Computed values

wurtz-stannite MgCu₂SiSe₄, Sn(Se) center (site 1 of 3), doped with 12.5% tin by DFT-r2SCAN -> lattice constant a 7.814 Å, b-axis length 6.997 Å, c-axis lattice parameter 6.644 Å, ⟨d⟩ from the doped site to its 4 NNs 2.664 Å, per-atom volume change ΔV/V_0 3.342 %
Pb₄Sn₂Se₅Te (P3m1), Sb(Pb) center (site 1 of 4), on 1 of 12 sublattice sites by DFT-r2SCAN -> lattice constant a 4.339 Å, c-axis lattice parameter 21.88 Å, ⟨d⟩ from the doped site to its 6 NNs 3.092 Å, per-atom volume change ΔV/V_0 -0.347 %
MgY₂O₄ (Imma) by DFT-r2SCAN -> lattice constant a 6.576 Å, b-axis length 6.681 Å, c-axis lattice parameter 8.910 Å
WMo₂Se₂Te₄ (P-6m2), vanadium replacing W, on 1 of 4 sublattice sites by r2SCAN+rVV10 -> lattice constant a 3.460 Å, c-axis lattice parameter 21.36 Å, ⟨d⟩ from the doped site to its 6 NNs 2.525 Å, per-atom volume change ΔV/V_0 -0.294 %